{"compound": "rhombohedral AuAg3", "space_group": "R-3m, rhombohedral", "system": "(11-20) surface, 5.8 Å thick", "method": "PBEsol", "mean NN distance [Å]": 2.766, "film thickness measured between the outermost atomic centers [Å]": 4.160, "shortest interatomic distance [Å]": 2.740}
{"compound": "tetragonal Ta2Mo2CN", "space_group": "I-4m2, tetragonal", "system": "(100) surface, 4.3 Å thick", "method": "PBEsol", "mean NN distance [Å]": 2.096, "film thickness measured between the outermost atomic centers [Å]": 2.896, "shortest interatomic distance [Å]": 2.062}
{"compound": "wolframite-type ScTaO4", "system": "(001) surface, 5.2 Å thick", "method": "PBE", "mean NN distance [Å]": 1.908, "film thickness measured between the outermost atomic centers [Å]": 4.255, "shortest interatomic distance [Å]": 1.835}
{"compound": "RuIrSi2", "system": "(110) surface slab, ~15 Å thick, outermost Ru replaced by Pd", "method": "PBEsol", "mean NN distance [Å]": 2.476, "vertical height h between the lowest and highest atoms [Å]": 12.81, "shortest interatomic distance between a substituted site and the remainder of the film [Å]": 2.485}
{"compound": "tetragonal V2CN", "space_group": "P4/mmm, tetragonal", "system": "(110) surface, 6.2 Å thick", "method": "PBE", "mean NN distance [Å]": 2.002, "film thickness measured between the outermost atomic centers [Å]": 4.358, "shortest interatomic distance [Å]": 1.914}
{"compound": "InGaAs2", "space_group": "P3m1", "system": "(11-20) surface, 10.5 Å film", "method": "PBE", "mean NN distance [Å]": 2.522, "film thickness measured between the outermost atomic centers [Å]": 9.100, "shortest interatomic distance [Å]": 2.442}
{"compound": "monoclinic In3AlGa2S3Se3", "space_group": "Cm, monoclinic", "system": "atomically thin sheet, 3 ML", "method": "PBE+D3(BJ)", "mean NN distance [Å]": 2.490, "vertical height h between the lowest and highest atoms [Å]": 21.11, "average spacing between adjacent layers [Å]": 8.038}
{"compound": "cubic VZn3", "space_group": "Pm-3m, cubic", "system": "(111) surface, 4.3 Å thick", "method": "PBEsol", "mean NN distance [Å]": 2.497, "film thickness measured between the outermost atomic centers [Å]": 2.613, "shortest interatomic distance [Å]": 2.497}
{"compound": "orthorhombic Ru3Ni", "space_group": "Pmmm, orthorhombic", "system": "(110) surface, 8.6 Å thick", "method": "PBEsol", "mean NN distance [Å]": 2.539, "film thickness measured between the outermost atomic centers [Å]": 6.394, "shortest interatomic distance [Å]": 2.502}
{"compound": "monoclinic V2TaAsS6", "space_group": "Cm, monoclinic", "system": "atomically thin sheet, 1 monolayer", "method": "PBE+D3(BJ)", "mean NN distance [Å]": 2.259, "vertical height h between the lowest and highest atoms [Å]": 4.220, "lattice parameter a [Å]": 5.581, "b-axis length [Å]": 10.01}
{"compound": "AuLiTe4", "space_group": "P2/c", "system": "(010) surface, 13.1 Å film", "method": "PBEsol", "mean NN distance [Å]": 2.684, "film thickness measured between the outermost atomic centers [Å]": 12.22, "shortest interatomic distance [Å]": 2.660}
{"compound": "cubic NaTl", "space_group": "Pm-3m, cubic", "system": "(110) surface, 8.1 Å thick", "method": "PBE", "mean NN distance [Å]": 3.283, "film thickness measured between the outermost atomic centers [Å]": 5.731, "shortest interatomic distance [Å]": 3.226}